Calculated properties

We ran PBEsol on a neutral H interstitial defect (H(i)) in F6NaPtRb (P312) (27-atom cell) and found that its net spin moment of the cell is 1 μB and its largest spin moment on one atom is 0.408 μB.